Simulation summary

| Formula | Symmetry | Functional | Remark | Magnetic moment [μB per atom] |
|---|---|---|---|---|
| Mo4La3O16F | P-1, #2 | DFT (r2SCAN) | - | 0.00 |
| BiGeTe3 | R-3, #148 | r2SCAN+rVV10 | - | 0.00 |
| VTa3Gd12O28 | C2/m, #12 | DFT (r2SCAN) | the magnetic order is undecided | 0.00 |
| low cristobalite (SiO2) | - | hybrid DFT (HSE06) | - | 0.00 |
| Ti4C3 | C2/m | DFT (r2SCAN) | - | 0.00 |
| GeNb2Te4 | P21/c, #14 | r2SCAN+D4 | - | 0.00 |
| NbMoN | P4/nmm | DFT (r2SCAN) | - | 0.00 |
| Zr4InTe8 | R-3m, #166 | r2SCAN+rVV10 | - | 0.00 |